First-principles data

Na4CuPdF8 in #2, V_F (q = 0) (site 3 of 4), supercell of 28 atoms by PBEsol+U -> net spin moment of the cell 3 μB, largest spin moment on one atom 0.772 μB
Cd2ZnSeSTe in #25, Sb_S (next to 2 Cd and 2 Zn), 1 out of 4 by DFT (PBE) (remark: doubtful: the moment doesn't fit the electron count, so bands are partly filled on this k-mesh) -> net spin moment of the cell 0.778 μB, largest spin moment on one atom 0.149 μB
Y6ScAlN8 in #12, C_N (site 3 of 4), with 6.25% carbon by DFT (PBE) -> net spin moment of the cell 1.018 μB, largest spin moment on one atom 0.545 μB
KFeF3 in I4/mcm, neutral F vacancy (site 2 of 2), 30-atom cell by hybrid DFT (HSE06) -> net spin moment of the cell 23 μB, largest spin moment on one atom 3.478 μB
Ruddlesden-Popper Ba2ZrO4 in #139, V_Ba (q = 0), supercell of 35 atoms by DFT (PBE) -> net spin moment of the cell 2 μB, largest spin moment on one atom 0.224 μB
cubic SrTiO3 in #221, Bi_Ti, 1 out of 8 by DFT (r2SCAN) (remark: doubtful) -> net spin moment of the cell 0.407 μB, largest spin moment on one atom 0.100 μB
Ge3SiO8 in #148, Sb_Ge, 1 out of 6 by DFT (PBEsol) (remark: doubtful: the moment doesn't fit the electron count, so bands are partly filled on this k-mesh) -> net spin moment of the cell 0.530 μB, largest spin moment on one atom 0.166 μB
low quartz (SiO2), B_Si, with 11.1% boron by DFT (PBE) -> net spin moment of the cell 1 μB, largest spin moment on one atom 0.219 μB
graphite (C) in #194, H_i (q = 0), supercell of 36 atoms by SCC-DFTB+LJ (tight binding) (remark: doubtful) -> net spin moment of the cell 0.000 μB, largest spin moment on one atom 0.000 μB
cuprite Cu2O, Ni_Cu, 1 out of 16 by DFT (r2SCAN) -> net spin moment of the cell 1 μB, largest spin moment on one atom 0.660 μB
In2AsSb in #156, In_Sb (q = 0), 36-atom simulation cell, +1% equibiaxial strain parallel to (0001) by DFT (PBE) (remark: doubtful) -> net spin moment of the cell 0.240 μB, largest spin moment on one atom 0.028 μB
Li5NCl2 in #166, Si_N, 1 out of 4 by DFT (r2SCAN) (remark: doubtful: the moment doesn't fit the electron count, so bands are partly filled on this k-mesh) -> net spin moment of the cell 0.778 μB, largest spin moment on one atom 0.178 μB
α-LiH2N in #82, V_Li (q = 0) (14-fold site), supercell of 32 atoms by r2SCAN+D3(BJ) -> net spin moment of the cell 1 μB, largest spin moment on one atom 0.209 μB
Pb2AlNbO6 in #6, Nb_Pb (q = 0), supercell of 30 atoms by DFT (PBEsol) (remark: doubtful: the moment doesn't fit the electron count, so bands are partly filled on this k-mesh) -> net spin moment of the cell 1.84 μB, largest spin moment on one atom 0.776 μB
SnO2 in #122, V_Sn (q = 0), supercell of 24 atoms by DFT (PBE) -> net spin moment of the cell 3.999 μB, largest spin moment on one atom 0.810 μB
LaYNb2O8 in C2, neutral Nb interstitial, 24-atom cell by DFT (PBE) -> net spin moment of the cell 1 μB, largest spin moment on one atom 0.213 μB